First-principles data

tetragonal Ag<sub>2</sub>Li<sub>4</sub>BiSb in P4/nmm was studied in LDA, where its mean density of states in a window of roughly ±0.4 eV centred on E<sub>F</sub> equals 0.170 states/eV per atom.

Within PBE, Hf3CN2 in P2/m is found to have a mean density of states in a window of roughly ±0.4 eV centred on E<sub>F</sub> of 0.252 states/eV per atom.

SbVS4 in P63/mmc (spins alternating (0001) planes) was studied in PBE+D3(BJ), where its mean density of states in a window of roughly ±0.4 eV centred on E<sub>F</sub> equals 0.577 states/eV per atom, its maximum local spin moment equals 1.011 μB and its total energy referenced to the ferromagnetically initialised calculation equals 2.01 meV per V atom.

monoclinic SnGeGaSb<sub>3</sub>Te<sub>8</sub> in Pm (uniaxial strain ∥ [010]: +2.4%) was studied in PBE+D3(BJ), where its mean density of states in a window of roughly ±0.4 eV centred on E<sub>F</sub> equals 0.419 states/eV per atom and its tension-positive uniaxial stress equals 0.861 GPa.

tetragonal LuB<sub>4</sub> (lutetium tetraboride) in P4/mbm (in the YB<sub>4</sub> lattice) was studied in PBE, where its mean density of states in a window of roughly ±0.4 eV centred on E<sub>F</sub> equals 0.110 states/eV per atom.

Within PBEsol+D3, monoclinic Ag<sub>3</sub>Cu<sub>3</sub>Sn<sub>2</sub> in Pm is found to have a mean density of states in a window of roughly ±0.4 eV centred on E<sub>F</sub> of 0.260 states/eV per atom.

Within LDA (VWN), trigonal WCu<sub>9</sub>Al<sub>2</sub> in P-3m1 (under an applied pressure of 2.5 GPa) is found to have a mean density of states in a window of roughly ±0.4 eV centred on E<sub>F</sub> of 0.323 states/eV per atom.

orthorhombic Nb<sub>3</sub>MoRu<sub>5</sub>Co<sub>3</sub> in Pmm2 was studied in LDA, where its mean density of states in a window of roughly ±0.4 eV centred on E<sub>F</sub> equals 1.032 states/eV per atom.

Within PBEsol, monoclinic CoPt<sub>3</sub>Ni<sub>4</sub>Si<sub>8</sub> in Cm is found to have a mean density of states in a window of roughly ±0.4 eV centred on E<sub>F</sub> of 0.283 states/eV per atom.

orthorhombic TiPO<sub>4</sub> (titanium(III) phosphate) in Cmcm ((010) in-plane biaxial strain of +0.5%) was studied in PBEsol (remark: doubtful), where its mean density of states in a window of roughly ±0.4 eV centred on E<sub>F</sub> equals 0.272 states/eV per atom.

Within vdW-DF-cx, monoclinic Hf<sub>2</sub>Zr<sub>3</sub>Ti<sub>3</sub>N<sub>8</sub> in P2/m ((001) in-plane biaxial strain of -1.5%) is found to have a mean density of states in a window of roughly ±0.4 eV centred on E<sub>F</sub> of 0.344 states/eV per atom, an elastic strain energy of 10.43 meV atom⁻¹ and a ⟨σ<sub>∥</sub>⟩ (tension positive) of -10.72 GPa.

Within rev-vdW-DF2, GeSi7C4 in P3m1 is found to have a mean density of states in a window of roughly ±0.4 eV centred on E<sub>F</sub> of 0.206 states/eV per atom.

Within LDA, orthorhombic GaAl<sub>2</sub>As<sub>3</sub> in Cmcm (under an applied pressure of 6 GPa) is found to have a mean density of states in a window of roughly ±0.4 eV centred on E<sub>F</sub> of 0.397 states/eV per atom.

tetragonal VMo<sub>4</sub>Si<sub>10</sub> in I4/mmm (uniaxial strain ∥ [001]: +1.6%) was studied in SCAN, where its mean density of states in a window of roughly ±0.4 eV centred on E<sub>F</sub> equals 0.185 states/eV per atom, its elastic strain energy equals 4.761 meV atom⁻¹ and its tension-positive uniaxial stress equals 6.873 GPa.

Sr2RuSnO6 in I4/m was studied in PBE (remark: not the ground state), where its mean density of states in a window of roughly ±0.4 eV centred on E<sub>F</sub> equals 0.332 states/eV per atom, its spin polarization ratio near the Fermi energy equals -85.85 % and its maximum local spin moment equals 1.412 μB.

Within RPBE, trigonal SbGa<sub>5</sub>As<sub>6</sub> in P31m is found to have a mean density of states in a window of roughly ±0.4 eV centred on E<sub>F</sub> of 0.168 states/eV per atom.